formula & symmetry & theory & amount by which the random phase approximation underestimates the cohesive energy [eV per atom] \\
\hline
As (arsenic) & I-43m, #217 & derived from diffusion Monte Carlo on cohesion (with LDA's fixed nodes) and from the RPA on formation and cohesion (on r2SCAN's orbitals) & 0.10 \\